Simulation summary

According to PBE+rVV10L, a two-dimensional crystal of Mo<sub>2</sub>SSe<sub>3</sub> (remark: doubtful) has a CBM depth below vacuum of 3.78 eV.

According to HSE06 hybrid DFT, a sheet of SnGeBi4Te8 (+1% uniaxial strain along a shortest lattice vector) has a CBM depth below vacuum of 4.23 eV.

At the DFT-LDA level, a two-dimensional crystal of Bi<sub>3</sub>SbTe<sub>6</sub> shows a CBM depth below vacuum of 4.66 eV.

According to GGA-PBE, a sheet of BiSb3S3Te3 (+6% biaxial strain in its plane) (remark: doubtful) has a CBM depth below vacuum of 4.78 eV.

At the GGA-PBEsol level, a two-dimensional crystal of TiSSe (on the lattice of SnSSe) shows a CBM depth below vacuum of 5.48 eV.

According to GGA-PBE, a two-dimensional crystal of SnYSbTe<sub>4</sub> (on the lattice of SnBiSbTe4) (remark: doubtful) has a CBM depth below vacuum of 5.25 eV.

According to GGA-PBEsol, a sheet of HfSn2Se6 (+1.5% biaxial strain in its plane) has a CBM depth below vacuum of 5.64 eV.

At the r2SCAN meta-GGA level, a two-dimensional crystal of Bi<sub>2</sub>Te<sub>2</sub>Se (+0.75% biaxial strain in its plane) shows a CBM depth below vacuum of 4.67 eV.

According to PBE0@PBE, a two-dimensional crystal of Sn<sub>2</sub>SSe has a CBM depth below vacuum of 2.84 eV.

At the r2SCAN meta-GGA level, a two-dimensional crystal of Pt<sub>4</sub>Tl<sub>2</sub>Bi<sub>3</sub>Br<sub>3</sub> (remark: doubtful) shows a CBM depth below vacuum of 3.69 eV.

According to HSE06@PBE, a two-dimensional crystal of PbS has a CBM depth below vacuum of 2.56 eV.

According to AM05, a two-dimensional crystal of SnCdSSe (remark: doubtful) has a CBM depth below vacuum of 3.54 eV.